Computed values

Within r2SCAN, monoclinic In4SbAs2P (No. 6) (superlattice with 2/2 periodicity) is found to have a ρ of 5.380 g cm⁻³, a mean NN distance of 2.628 Å, an a-axis lattice constant of 7.548 Å, a unit-cell edge length b of 4.351 Å, a lattice parameter c of 14.32 Å and a β (conventional cell) of 90.02 °.
monoclinic VPdIr2Pt2 (No. 12) (superlattice with 1/1 periodicity) was studied in HSE06, where its electronic DOS in a window of about ±0.4 eV centered on the Fermi energy equals 0.876 states/eV per atom.
Within r²SCAN0, ZrTiGe2O8 (P2/c) (2 + 2 superlattice) is found to have a theoretical band-gap energy of 5.63 eV.
PbSe2 (Pnnm) was studied in QSGW, where its theoretical band-gap energy equals 1.15 eV.